First-principles data

Calculations on TiCu2Al on β-Ga2O3(001) with DFT-r2SCAN yield an interfacial energy γ of -1.43 J/m2.
With DFT-r2SCAN, we obtain for a WNi₄/cadmium sulfide (0001̄) stack an interfacial energy γ of 0.82 J/m2.
Calculations on Er on ZnSe(001) with DFT-r2SCAN yield an interfacial energy γ of -2.96 J/m2.
With DFT-r2SCAN, we obtain for a V₃Rh/gallium phosphide (100) stack an interfacial energy γ of 0.14 J/m2.
Calculations on a zirconium diboride/aluminum nitride (0001) stack with DFT-r2SCAN yield an interfacial energy γ of 2.33 J/m2.
Calculations on a lithium/cadmium telluride (001) stack with DFT-r2SCAN yield an interfacial energy γ of -3.09 J/m2.
With DFT-r2SCAN, we obtain for MoSi2 on In2AsP(001) an interfacial energy γ of 1.56 J/m2.
With DFT-r2SCAN, we obtain for Ru2Si on Si(001), with segregated Zn an interfacial energy γ of -0.18 J/m2.
Calculations on a ScRh₃/6H-SiC(0001) stack with DFT-r2SCAN yield an interfacial energy γ of 0.38 J/m2.
Calculations on a HfRh/AlGaN₂(0001̄) stack with DFT-r2SCAN yield an interfacial energy γ of 0.62 J/m2.
Calculations on ScRh on H-terminated diamond(110) with DFT-r2SCAN yield an interfacial energy γ of 0.97 J/m2.
With DFT-r2SCAN, we obtain for a lanthanum monogermanide/gallium arsenide (100) stack an interfacial energy γ of -0.73 J/m2.
Calculations on a LaZn₄/gallium nitride (0001̄) stack with DFT-r2SCAN yield an interfacial energy γ of 1.24 J/m2.
Calculations on an YIn/gallium antimonide (110) stack with DFT-r2SCAN yield an interfacial energy γ of -0.46 J/m2.
With DFT-r2SCAN, we obtain for an Y₃Si₅/silicon(100) stack, with In segregation an interfacial energy γ of 1.10 J/m2.
With DFT-r2SCAN, we obtain for a Hf₅Ge₃/aluminum nitride (0001̄) stack an interfacial energy γ of 2.17 J/m2.
Calculations on a RhGa/O-terminated diamond(110) stack with DFT-r2SCAN yield an interfacial energy γ of 0.30 J/m2.
Calculations on a trinickel silicide/silicon(100) stack, with Ba segregation with DFT-r2SCAN yield an interfacial energy γ of 0.59 J/m2.
With DFT-r2SCAN, we obtain for a nickel antimonide/In₂AsP(110) stack an interfacial energy γ of 0.71 J/m2.
Calculations on a platinum monobismuthide/4H-SiC(0001) stack with DFT-r2SCAN yield an interfacial energy γ of 0.69 J/m2.
Calculations on a diplatinum silicide/silicon(100) stack, with P segregation with DFT-r2SCAN yield an interfacial energy γ of 0.55 J/m2.
With DFT-r2SCAN, we obtain for a titanium aluminide/H-terminated diamond(100) stack an interfacial energy γ of 2.85 J/m2.
Calculations on a hafnium disilicide/silicon(111) stack, with Au segregation with DFT-r2SCAN yield an interfacial energy γ of 1.13 J/m2.
Calculations on a Ti₂Pd₃/AlGaN₂(101̄0) stack with DFT-r2SCAN yield an interfacial energy γ of 0.42 J/m2.